DFT results

trigonal yttrium oxytungstate (Y$_2$WO$_6$) (P321, no. 150) by r2SCAN -> formation energy per atom -3.3 eV/atom; vs lab value: Y2WO6 (P2/c): formation enthalpy = -3.373 eV/atom
rhombohedral RbBiS$_2$ (R$\bar{3}$m, no. 166), (10$\bar{1}$7) face by r2SCAN+rVV10 -> surface energy σ 0.4 J/m²
triclinic In$_2$AsO$_4$I (P$\bar{1}$, no. 2) by r2SCAN+rVV10 -> bulk modulus K 33 GPa
monoclinic tungsten diarsenide (WAs$_2$) (C2/m, no. 12), (20$\bar{1}$) face, slab: large by BEEF-vdW, on RPBE's structures -> BEEF-vdW hydrogen adsorption energy E$_{ads}$ -0.07 eV, BEEF-vdW adsorption energy of CO -0.95 eV, hydrogen adsorption energy minus CO adsorption energy calculated with the BEEF-vdW functional 0.88 eV
rhombohedral Li$_2$Pt$_2$In (R$\bar{3}$m, no. 166) by RPBE -> ΔE_CO* (RPBE) -1.28 eV
monoclinic Ba$_5$Zn$_2$(BO$_3$)$_4$F$_2$ (C2/c, no. 15) by r2SCAN -> formation energy per atom -2.9 eV/atom
hexagonal Ni$_6$As$_7$ (P$\bar{6}$m2, no. 187), (0001) face by RPBE -> RPBE adsorption energy of H 0.16 eV
monoclinic LaLu$_5$Mg$_4$Ga$_2$HfGe$_3$O$_{24}$ (C2, no. 5) by r2SCAN -> formation energy per atom -3.0 eV/atom
rhombohedral Mg$_6$Ni$_{13}$Rh$_3$Si$_7$ (R3m, no. 160) by r2SCAN -> shear modulus 81 GPa, E-modulus 208 GPa
marcasite-type OsAs$_2$ by r2SCAN -> shear modulus 134 GPa, E-modulus 322 GPa
tetragonal TlCu$_2$VO$_5$ (P4mm, no. 99) by r2SCAN+U+rVV10 -> calculated direct band gap 1.44 eV
AsP3S6 (P21/m), (001) surface by band alignment (HSE06, as a correction to r2SCAN+rVV10) (remark: about 0.4 eV less on a face of like energy) -> HSE06 limiting driving force for water splitting at pH 7 on the most stable surface 0.87 eV
rhombohedral Tl$_2$SrSe$_2$ (R$\bar{3}$m, no. 166) by r2SCAN -> formation energy per atom -1.2 eV/atom
cubic TaCu$_3$Po$_4$ (P$\bar{4}$3m, no. 215) by r2SCAN -> bulk modulus K 32 GPa
orthorhombic Ca$_2$AsN$_3$ (Cmc2$_1$, no. 36) by r2SCAN -> formation energy per atom -0.8 eV/atom
orthorhombic Mg$_2$Zr$_3$N$_5$ (Cmmm, no. 65), (001) face by r2SCAN -> surface energy σ 1.4 J/m²
orthorhombic Ti$_2$GeSi$_3$ (C222$_1$, no. 20) by r2SCAN -> magnetization M 0.0 Bohr magnetons per atom
rhombohedral Nb$_6$Ni$_{16}$Ge$_3$As$_4$ (R$\bar{3}$m, no. 166), (10$\bar{1}$7) face, no spin by r2SCAN -> surface energy σ 1.9 J/m²
rhombohedral cadmium orthosilicate (Cd$_2$SiO$_4$) (R$\bar{3}$, no. 148) by HSE06 -> calculated direct band gap 3.45 eV, calculated SOC-corrected band gap 3.45 eV, ρ$_{calc}$ 4.87 g/cc, energy above the convex hull of competing phases 28 meV atom⁻¹
triclinic Ba$_8$Sr$_7$Pb(O$_2$)$_{16}$ (P1, no. 1) by r2SCAN -> formation energy per atom -2.0 eV/atom
AuAl2Te4 (P-3m1) by r2SCAN+rVV10 -> magnetization M 0.0 Bohr magnetons per atom
Ba2SrLaRu2Nb2O12 (P42/nnm), (100) surface by r2SCAN -> surface energy σ 1.3 J/m²
alpha-bismuth stannate (Cc, no. 9) by HSE06 -> calculated direct band gap 3.77 eV
NaCuSe (P4/nmm), (001) surface by the study of adsorption in HSE06 (starting from r2SCAN's structures) -> ΔE$_{ads}$(CO) at the HSE06 level -0.09 eV
Sr2MnTiO6 (P63/mmc) by r2SCAN -> ρ$_{calc}$ 5.29 g/cc, cohesion energy 5.91 eV/atom
cubic silicon ditelluride (SiTe$_2$) (I2$_1$3, no. 199), H interstitial defect by the study of a defect (r2SCAN+rVV10, against HSE06's band edges) -> formation energy of the defect with the Fermi level at mid-gap, under growth conditions that favour it 1.64 eV
orthorhombic Zr$_4$BN (Imma, no. 74) by PBEsol -> shear modulus 66 GPa, E-modulus 169 GPa
triclinic LiZn$_3$InS$_5$ (P1, no. 1), substitutional P impurity at the S site by the study of a defect (r2SCAN+rVV10, against HSE06's band edges, with one trapped carrier's self-interaction removed) -> formation energy of the defect with the Fermi level at mid-gap, under growth conditions that favour it 0.85 eV
orthorhombic Be$_4$TeS$_3$ (Pmn2$_1$, no. 31) by HSE06 with spin-orbit coupling where it matters, averaged at 300 K, over all directions -> avg. m$_h$* at the HSE06 level 0.63 mₑ
CoZr2SnTe2 (P-4m2) by r2SCAN -> ρ$_{calc}$ 7.57 g/cc, cohesion energy 4.53 eV/atom, density of states at the Fermi energy 0.348 per eV per atom
hexagonal tungsten monosulfide (WS) (P6$_3$/m, no. 176), neutral S vacancy, S-rich by r2SCAN+D4 -> energy of formation 3.0 eV
orthorhombic V$_6$N$_5$ (Cmmm, no. 65) by r2SCAN (remark: the magnetic order is undecided) -> maximum local moment m$_{max}$ 1.08 Bohr magnetons, μ_0M_s 0.10 T, absolute value of the spin polarization at E$_F$ 10 %